TaBGe2 [R3m]; PET-OMat-S (machine-learned potential); min. optical phonon freq. at Γ (imag. as negative): 68.60 cm⁻¹
Cu₃AsSe₃ [R3c]; PBEsol; average volume per atom: 19 Å³ per atom